Calculations on the 12 O atoms (those within 4 Å of the defect) at an O vacancy (charge +2; the missing O was bonded to 2 In and 2 Zn; nearest metals In at 2.2 Å, In at 2.4 Å, Zn at 2.7 Å, Zn at 2.9 Å and Zn at 3.1 Å) in melt-quenched amorphous InGaZnO4 (quench rate 270 K/ps) with r²SCAN (remark: not checked against measurements; a learned potential made the glass; without the cell's charged background, about 0.2 eV higher per unit of positive charge) yield a mean O 1s binding energy shift in the initial-state approximation, relative to the same atoms without the defect of 0.26 eV.
Calculations on the etch step (*O)2Si(OH)2 + H3PO4(g) → (*O)Si(OH)2(OPO(OH)2) + *OH (H3PO4 breaking the Si-O back bond; once the site has reacted with 1 H2O) on hydroxylated α-cristobalite SiO2(101) with 4.9 single silanols per nm² (surface area of 1.63 nm² per cell) with r2SCAN+rVV10 (remark: not checked against measurements) yield an adsorption energy of the reactant in the initial state, negative when bound of -1.53 eV, an E(product) − E(separated reactants) of -0.85 eV and a product energy relative to the isolated reactants, at the most favourable site found of -1.24 eV.